DFT results

At the MACE-MPA-0+D3(BJ) (machine-learned potential) level, Tl substituting for In (next to 4 P) in AgIn3P2Se2 [P-4m2] (1 in 12) shows a substitutional energy of 0.87 eV.
At the GGA-PBEsol level, tetragonal Ti2TaNb3Mn6 [I4mm] shows a DOS within ~0.4 eV of EF of 0.690 states/eV per atom, a spin polarization ratio near the Fermi energy of -6.81 % and an alloy formation enthalpy from the P4/mmm parent compounds TiNb2Mn3 and TiTa2Mn3 of 0.125 meV/atom.